{"compound": "ordered CuIn0.5Al0.5Se2(100) surface", "space_group": "I-42m", "system": "slab thickness = 14.2 Å", "method": "DFT-r2SCAN", "theoretical electronic band gap [eV]": 0.52}
{"compound": "Hf3ZnGa3(001) surface", "space_group": "C2/m", "system": "slab thickness = 12.3 Å", "method": "DFT-HSE06", "theoretical electronic band gap [eV]": 0.00}
{"compound": "TiRhAs", "system": "thin film exposing the (110) face, approximately 8 Å thick, indexed in the ordered unit cell, with Sb on the outermost As sites", "method": "r2SCAN-L", "theoretical electronic band gap [eV]": 0.00}
{"compound": "Sc5Si3", "space_group": "I4/mcm", "method": "DFT-r2SCAN", "theoretical electronic band gap [eV]": 0.00, "experiment": "Sc5Si3 (P63/mcm): band gap 0 eV (metallic, no gap)"}
{"compound": "Mg3BeC4N8", "space_group": "I222", "method": "DFT-HSE06", "theoretical electronic band gap [eV]": 5.09}
{"compound": "Li6TaNbO8", "space_group": "P-1", "method": "HSE03", "theoretical electronic band gap [eV]": 3.60}
{"compound": "PtTa2S4Se2", "space_group": "C2/m", "system": "2D sheet, number of layers: 1", "method": "HSE06+D3(BJ)", "theoretical electronic band gap [eV]": 0.00}
{"compound": "Co4NiCu2", "space_group": "C2/m", "method": "DFT-HSE06", "theoretical electronic band gap [eV]": 0.00}